Simulation summary

Formula & Symmetry & Method & Length of lattice vector a [angstrom] & b-axis lattice constant [angstrom] & c lattice constant [angstrom] & Crystal density [g cm⁻³] & Average nearest-neighbor distance [angstrom] & Lattice parameter β (conventional cell) [°] \\
\hline
Cd1 Hg1 Te4 Zn2 & Cm & DFT-PBE & 16.77 & 4.516 & 7.846 & 6.017 & 2.731 & 117.6 \\
Pt4GeSi3 & P21/m & DFT-PBEsol & 8.195 & 3.619 & 8.228 & 12.78 & 2.433 & 93.40 \\